Simulation summary

Formula & Space group & Case & Theory & Computed E_gap [eV] \\
\hline
Ni2CuAl & I4/mmm & +0.5% biaxial strain in the (001) plane & LDA & 0.00 \\
W4C2SiGe & P-6m2 & - & TM & 0.00 \\
ZrLiNO & #187 & - & HSE06 & 2.66 \\
HfRb2BrI5 & #107 & in the Cs2HfBrI5 lattice & r²SCAN & 2.49 \\